Calculated properties

When BiHf2KO6 [#121] is calculated with r2SCAN+rVV10, the volume is 13.4 Å^3/atom.
When NaCl-type CHf is calculated with r2SCAN, the volume is 12.6 Å^3/atom.